Computed values

At the GGA-PBEsol level, a neutral Co vacancy defect in Ba2CoAgN [P4/mmm] (30-atom supercell, referenced to the pure elements) shows a defect formation energy of 2.12 eV.
According to WC, a neutral N vacancy defect (site 2 of 4) in InGaN2 [Cc] (32-atom supercell, referenced to the pure elements) (remark: doubtful: it includes the strain energy of another functional's geometry) has a defect formation energy of 3.11 eV.
At the r²SCAN+SOC level, a neutral Pd vacancy defect (14-fold site) in Ti3Pd4 [R-3] (Ti-rich environment, 28 atoms per supercell) shows a defect formation energy of 0.64 eV.
According to r²SCAN, a neutral N vacancy defect (site 5 of 5) in In4AlN5 [Cm] (30-atom supercell, referenced to the pure elements) has a defect formation energy of 2.50 eV.
According to TM, a neutral O vacancy defect (next to 6 Zn) in MgZn5O6 [C2/m] (36-atom supercell, referenced to the pure elements) (remark: doubtful: it includes the strain energy of another functional's geometry) has a defect formation energy of 4.22 eV.
According to GGA-PBEsol, a neutral Al interstitial in Al6PAs5 [P-4m2] (48-atom supercell, referenced to the pure elements) has a defect formation energy of 3.33 eV.
According to HSE, a neutral Ti vacancy (12-fold site) in Ti6CuGa2 [P-62m] (27-atom cell, from the pure elements) (remark: doubtful: it includes the strain energy of another functional's geometry) has a defect formation energy of 2.32 eV.
According to N12, neutral Mo on the Nb site in NbW6Mo [P4/mmm] (32-atom supercell, referenced to the pure elements) (remark: doubtful: it includes the strain energy of another functional's geometry) has a defect formation energy of 0.28 eV.
At the GGA-PBEsol level, a neutral U vacancy (18-fold site) in U3Si2C2 [I4/mmm] (35-atom cell, from the pure elements) shows a defect formation energy of 4.15 eV.
According to r²SCAN, a neutral Ag vacancy (next to 4 Ag, 5 Ba and 1 Ga) in Ba3Ag8Ga3 [P-1] (28-atom cell, from the pure elements) has a defect formation energy of 0.32 eV.
According to HSE, a neutral Au vacancy in Au3TaSe4 [P-43m] (32-atom cell, from the pure elements) (remark: doubtful: it includes the strain energy of another functional's geometry) has a defect formation energy of 0.52 eV.
At the vdW-DF-cx level, a neutral P vacancy defect in Y3PBi2 [P-3m1] (24-atom supercell, referenced to the pure elements) (remark: doubtful: it includes the strain energy of another functional's geometry) shows a defect formation energy of 4.24 eV.